DFT results

LaZn (110)/tantalum pentoxide (100) interface
functional: r²SCAN+rVV10 with HSE06 band edges
remark: this method failed a lab check: a barrier's change between two metals on one substrate
electron injection barrier: 0.37 eV
hole injection barrier: 4.31 eV